ruthenium metal in No. 194, under a constant hydrostatic pressure of 8 GPa, in tension along [2-1-10], other stresses relaxed, stress and strain counted from the hydrostatic state | RPBE | true tensile stress (at 1% tensile strain) 4.80 GPa | true tensile stress (at 2.5% tensile strain) 11.2 GPa | true tensile stress (at 5% tensile strain) 20.0 GPa | true tensile stress (at 7.5% tensile strain) 26.0 GPa | true tensile stress (at 10% tensile strain) 29.6 GPa | true tensile stress (at 12.5% tensile strain) 30.4 GPa
restructured hexagonal La2O3(0001) surface, hydroxylated with OH groups, onto which 1.7 HCl per nm² have been adsorbed, 1.20 nm² cell | r2SCAN+rVV10 (remark: a rebuilt layer, which a real surface needn't reach) | mean Bader charge before the modification (surface O bonded to 1 H of the added atoms) -1.38 e | mean Bader charge after the modification (surface O bonded to 1 H of the added atoms) -1.36 e | mean length of the intact back bonds to La before the modification (surface O bonded to 1 H of the added atoms) 2.553 Å | mean length of the intact back bonds to La after the modification (surface O bonded to 1 H of the added atoms) 2.590 Å
O-vacancy defect in low-density a-InGaZnO4 (5.53 g cm⁻³) | DD-PBE0 (remark: a learned potential made the glass; not checked against measurements) | standard deviation over sites of the lowest single-hop barrier (charge +2, the vacancy moves) 0.37 eV
a-SiO2 (4.1 OH/nm²), (cyclopentadienyl)tris(dimethylamido)hafnium adsorbed on a full inhibitor layer of trimethoxy(propyl)silane (bound by Si(nPr)(OMe)3 + H* → SiC5H13O2* + CH4O; 2.8 per nm²), less one molecule per cell,, 1.45 nm² cell, gas at 10 Pa | transition-state theory on ωB97M-V//r2SCAN+rVV10 (remark: not checked against measurements; one patch of a glass that a learned potential made; the adsorbed precursor has a lower state, perhaps behind a barrier; the slab has a lower form; with estimated vibrations) | log10 of the equilibrium fractional coverage by the intact molecule, ignoring reactions (250 °C) -6.0
gas-phase dissociative ionization e⁻ + MnCp(NH2) → MnCp⁺ + NH2 + 2 e⁻ | r2SCAN-D4//ωB97X-D3(BJ) (remark: not checked against measurements) | thermochemical threshold energy at 0 K 9.95 eV
GaN, layered hexagonal, buckling suppressed by constraint, Gd dopant on 16.7% of cation sites, clamped to the wurtzite phase's (0001) plane at +1% biaxial strain, one quasi-random Ga40Gd8N48 cell | PBEsol (remark: not checked against measurements) | energy relative to the wurtzite film 390.7 meV per formula unit
nickel monosilicide in No. 62 | PBEsol + defect scattering theory (remark: not checked against measurements; this defect holds the excess only below a site fraction of about 2e-02 at 400 °C) | residual resistivity per at.% of excess Si (dilute limit, with Ni vacancy as the compensating defect) 21.4 μΩ cm
tungsten dioxydifluoride in No. 63 | r2SCAN+rVV10//rev-vdW-DF2 (remark: not checked against measurements; has imaginary modes) | harmonic free energy of formation at 200 °C (from solid W and O2 gas at 1 bar and F2 gas at 1 bar) -2.300 eV/atom | harmonic free energy of formation at 300 °C (from solid W and O2 gas at 1 bar and F2 gas at 1 bar) -2.234 eV/atom | harmonic free energy of formation at 400 °C (from solid W and O2 gas at 1 bar and F2 gas at 1 bar) -2.168 eV/atom
carbon in No. 227, primary C recoil, bonded to 4 C, 184-atom cell at 0 K, kicked about 3° off [100], 52° from pointing at a bonded neighbour, on a line that passes 0.2 Å from the C atom 3.5 Å ahead | r2SCAN molecular dynamics (remark: not checked against measurements; from the kinematics of one head-on collision with a free atom) | minimum H ion energy to give the threshold recoil (for any lasting damage) 109 eV | minimum He ion energy to give the threshold recoil (for any lasting damage) 41.5 eV | minimum B ion energy to give the threshold recoil (for any lasting damage) 31.2 eV | minimum F ion energy to give the threshold recoil (for any lasting damage) 32.8 eV | minimum Ar ion energy to give the threshold recoil (for any lasting damage) 43.7 eV | minimum As ion energy to give the threshold recoil (for any lasting damage) 65.3 eV
a-InGaZnO (In:Ga:Zn = 1:1:4), O atom (neighbours Ga at 1.85 Å (which has 4 O), Ga at 1.85 Å (3 O), Zn at 1.98 Å (5 O); 3.0 Å from the defect) at an O vacancy (charge +1; the missing O was bonded to 1 Ga and 2 Zn; nearest metals Ga at 1.8 Å, Zn at 2.0 Å, Zn at 2.3 Å, Zn at 3.1 Å and Zn at 3.1 Å) | HSE06 on r2SCAN geometries (remark: a learned potential made the glass; this form is never the stable one in HSE06) | net s spin on the atom (in its PAW sphere) 0.006 electrons | net p spin on the atom (in its PAW sphere) 0.044 electrons
a-TiO2 (4.1 OH/nm²), tricarbonyl(trimethylenemethane)ruthenium adsorbed, 1.46 nm² cell | transition-state theory on optB88-vdW//r2SCAN+rVV10 (remark: not checked against measurements; one patch of a glass that a learned potential made) | Arrhenius activation energy of molecular desorption (250 °C) 0.87 eV | log10 of the rate constant of molecular desorption in s⁻¹ (150 °C) 6.8 | log10 of the rate constant of molecular desorption in s⁻¹ (250 °C) 8.8 | log10 of the rate constant of molecular desorption in s⁻¹ (350 °C) 10.1 | log10 of the rate constant of molecular desorption in s⁻¹ (450 °C) 11.1
CH3CCH* → CH3CC* + H* on the Si-terminated Mo5Si3(110) surface | harmonic transition-state theory on rev-vdW-DF2 (remark: this method missed its lab check on barriers) | log10 of the forward rate constant in s⁻¹ (200 °C) -0.8 | log10 of the forward rate constant in s⁻¹ (300 °C) 1.8 | log10 of the forward rate constant in s⁻¹ (400 °C) 3.6 | log10 of the backward rate constant in s⁻¹ (300 °C, per site at unit coverages) 2.6 | log10 of the reaction probability per collision from the gas (300 °C) 0.0